Within DFT (r2SCAN), HgWN2 [#194] is found to have a mass per unit volume of 13.18 g/cm^3, an E_hull (compound itself excluded from the hull) of 465 meV atom⁻¹, an E_coh of 4.39 eV atom⁻¹ and a total density of states (TDOS) at E_F of 0.38 per eV per atom.
Ag3FeV2O8 [#15] was studied in r2SCAN+U, where its total magnetic moment per atom equals 0.00 Bohr magnetons per atom.